Simulation summary

| Compound | Space group | System | Theory | Result |
|---|---|---|---|---|
| In₃AlO₆ | R3̄ | temperature: 300, carriers: electrons, doping: 19 | r2SCAN's bands with HSE06's correction to the gap (with spin-orbit coupling) | bandgap calculated with spin–orbit coupling (SOC) 3.34 eV |
| Ca₂MgO₃ | P3̄m1 | - | HSE06 | magnetization M 0.00 μ_B/atom |